First-principles data

orthorhombic ordered YSc2.5In0.5N4 in Cmmm, applied [010]–[001] shear of +2.25% | DFT-HSE06 | theoretical electronic band gap: 1.45 eV
tetragonal Ag2 Ca1 I1 N1 in P4/mmm | LAK | theoretical electronic band gap: 0.40 eV
rhombohedral Bi2 Ge1 S2 Te2 in R3m, under 1.5 GPa pressure | optB88-vdW | theoretical electronic band gap: 0.16 eV
2H-AgAlO2 | GW (G0W0@PBEsol) | theoretical electronic band gap: 2.73 eV [measured: AgAlO2 (orthorhombic β, Pna21): band gap 2.95 eV]